Within r²SCAN, trigonal TiBiSbO6 (#149) is found to have an energy of formation of -2.09 eV/atom.
tetragonal In2Pd2Ba (#129) was studied in GGA-PBEsol, where its energy of formation equals -0.60 eV/atom.
Within r²SCAN+rVV10, monoclinic TiMoO10P2 (#15) is found to have an energy of formation of -2.53 eV/atom.
Measurements on Ag2SeO3 (P21/c) find a formation enthalpy of -365.26 kJ/mol, or -0.63094 eV/atom. monoclinic silver selenite (#8) was studied in rev-vdW-DF2, where its energy of formation equals -0.47 eV/atom.
SrZnAsP (Imm2) was studied in HSE, where its energy of formation equals -0.79 eV/atom.
Within r²SCAN, monoclinic TiLi4GeO6 (#12) is found to have an energy of formation of -2.50 eV/atom.
Within r²SCAN+rVV10, monoclinic lithium orthoniobate (#12) is found to have an energy of formation of -2.64 eV/atom.
cubic PtSrBa (#216) was studied in r²SCAN, where its energy of formation equals -0.68 eV/atom.
Within r²SCAN, cubic ZnCu2Hf (#225) is found to have an energy of formation of -0.21 eV/atom.
Within GGA-PBE, MnFeAl2 (Fm-3m) is found to have an energy of formation of -0.25 eV/atom.
cubic Na3Al3B4O12 (#220) was studied in r²SCAN, where its energy of formation equals -2.72 eV/atom.
monoclinic Pd2Ni2ScH4 (#12) was studied in r²SCAN, where its energy of formation equals -0.30 eV/atom.
triclinic ordered In0.2Ga0.2Al0.6As (#1) was studied in r²SCAN+rVV10, where its energy of formation equals -0.52 eV/atom.
Within r²SCAN, cubic OsBaNa2H6 (#216) is found to have an energy of formation of -0.45 eV/atom.
tetragonal HgLi2I4 (#115) was studied in HSE, where its energy of formation equals -0.94 eV/atom.
Within r²SCAN+rVV10, NaCaBiSeS2 (Imm2) is found to have an energy of formation of -1.38 eV/atom.